According to GLLB-SC, Ga2AlP3 (space group Cm) (at 3 GPa) (remark: doubtful) has an electron band mass of 0.30 m₀.